Simulation summary

CdSiO3 in R-3c / RPA@r2SCAN (remark: doubtful: it includes the strain energy of another functional's geometry) / enthalpy of formation: -2.15 eV/atom; vs experiment: CdSiO3 (phase not stated): formation enthalpy = -284.5 kcal/mol (298 K)
Li2PbPH in Cmcm / r²SCAN / enthalpy of formation: -0.30 eV/atom
MnIr₃Al₂ in P4/mmm / N12 (remark: not the ground state; doubtful: it includes the strain energy of another functional's geometry) / enthalpy of formation: -0.66 eV/atom
rocksalt MoC / MACE-MPA-0 (machine-learned potential) / enthalpy of formation: 0.17 eV/atom; vs experiment: MoC (simple hexagonal, P-6m2): formation enthalpy = -8.4 kJ/mol (298 K)
Co5Ni2Si2Ge2 in P3m1 / PBEsol / enthalpy of formation: -0.36 eV/atom
VPt₂Se₃Te₃ in Cm / MS1 (remark: doubtful: it includes the strain energy of another functional's geometry) / enthalpy of formation: -0.40 eV/atom
YAu₄Ag₂ in I4/mmm / PBEsol / enthalpy of formation: -0.39 eV/atom
Lu₄NO₃ in Pm3̄m / r²SCAN / enthalpy of formation: -2.71 eV/atom
InAl5NSb5 in P3m1 / PBEsol / enthalpy of formation: 0.01 eV/atom
IrRe₃ in Pm3̄m / LDA / enthalpy of formation: -0.10 eV/atom
Co₂AuCu₂In in P3m1 / PET-OMat-S (machine-learned potential) / enthalpy of formation: 0.18 eV/atom
RuTeSe in P2/m / PET-OMat-S (machine-learned potential) / enthalpy of formation: -0.30 eV/atom